DFT results

CsCl-type HfOs was studied in HSE06 with spin–orbit coupling, where its thermoelectric power of the undoped crystal at 300 K with density-of-states scattering equals 3 uV/K, its thermoelectric power of the undoped crystal at 600 K with density-of-states scattering equals 6 uV/K and its thermoelectric power of the undoped crystal at 900 K with density-of-states scattering equals 9 uV/K.

Within r2SCAN with spin–orbit coupling, Ba2CaSnSe4 in P2/m is found to have a thermoelectric power of the undoped crystal at 900 K with density-of-states scattering of -775 uV/K.

AlSb was studied in HSE06 with spin–orbit coupling, where its thermoelectric power of the undoped crystal at 900 K with density-of-states scattering equals 352 uV/K.

Within r2SCAN with spin–orbit coupling, Ba3Ir(CN)3 in P63/m, no. 176 (remark: The undoped crystal's own electrons and holes change the coefficient by 10 μV/K or more up to 10¹⁸ per cm³ at 600 K and up to 10¹⁹ at 900 K, and the second set's often at heavier doping and lower temperature too. Those values, of which some even have their sign reversed, hang on the gap, and on giving electrons and holes the same relaxation time. r2SCAN usually makes a gap too narrow. HSE06 gives these bands a gap of 1.15 eV) is found to have a thermoelectric power of the undoped crystal at 600 K with density-of-states scattering of -581 uV/K and a thermoelectric power of the undoped crystal at 900 K with density-of-states scattering of -401 uV/K.

Within r2SCAN with spin–orbit coupling, ScAlCO in R-3m, no. 166 (remark: The undoped crystal's own electrons and holes change the coefficient by 10 μV/K or more up to 10¹⁸ per cm³ at 600 K and up to 10¹⁹ at 900 K, and the second set's often at heavier doping and lower temperature too. Those values hang on the gap, and on giving electrons and holes the same relaxation time. r2SCAN usually makes a gap too narrow. HSE06 gives these bands a gap of 1.18 eV) is found to have a thermoelectric power of the undoped crystal at 300 K with density-of-states scattering of -46 uV/K, a thermoelectric power of the undoped crystal at 600 K with density-of-states scattering of 92 uV/K and a thermoelectric power of the undoped crystal at 900 K with density-of-states scattering of 118 uV/K.

Bi2ZnO4 in C2/m, no. 12 was studied in r2SCAN with spin–orbit coupling, where its thermoelectric power of the undoped crystal at 900 K with density-of-states scattering equals -864 uV/K.

Within HSE06 with spin–orbit coupling, ScCu4In in F-43m is found to have a thermoelectric power of the undoped crystal at 300 K with density-of-states scattering of -76 uV/K, a thermoelectric power of the undoped crystal at 600 K with density-of-states scattering of -84 uV/K and a thermoelectric power of the undoped crystal at 900 K with density-of-states scattering of -72 uV/K.

Within r2SCAN with spin–orbit coupling, Cu2CdSiTeSe3 in Cm (remark: The undoped crystal's own electrons and holes change the coefficient by 10 μV/K or more up to 10¹⁸ per cm³ at 600 K and up to 10¹⁹ at 900 K, and the second set's often at heavier doping and lower temperature too. Those values, of which some even have their sign reversed, hang on the gap, and on giving electrons and holes the same relaxation time. r2SCAN usually makes a gap too narrow. HSE06 gives these bands a gap of 1.28 eV) is found to have a thermoelectric power of the undoped crystal at 600 K with density-of-states scattering of -520 uV/K and a thermoelectric power of the undoped crystal at 900 K with density-of-states scattering of -331 uV/K.

Bi3InTe6 in R3m was studied in HSE06 with spin–orbit coupling, where its thermoelectric power of the undoped crystal at 300 K with density-of-states scattering equals -115 uV/K, its thermoelectric power of the undoped crystal at 600 K with density-of-states scattering equals -87 uV/K and its thermoelectric power of the undoped crystal at 900 K with density-of-states scattering equals -68 uV/K.

Within HSE06 with spin–orbit coupling, GaTe in R3m, no. 160 is found to have a thermoelectric power of the undoped crystal at 600 K with density-of-states scattering of 299 uV/K and a thermoelectric power of the undoped crystal at 900 K with density-of-states scattering of 186 uV/K.

GaP was studied in r2SCAN with spin–orbit coupling, where its thermoelectric power of the undoped crystal at 900 K with density-of-states scattering equals -31 uV/K.

Within HSE06 with spin–orbit coupling, cubic WO3 is found to have a thermoelectric power of the undoped crystal at 900 K with density-of-states scattering of -823 uV/K.